Calculated properties

RuCpEt(CO)2 adsorbed on bare θ-TaN(0001), ending in Ta, coverage 1.12 per nm², intact by rev-vdW-DF2 (remark: the surface is metastable, as it has a lower form; at best metastable, as a reacted form is lower in r2SCAN+rVV10) => shortest C-Ta bond length between adsorbate and surface 2.08 angstrom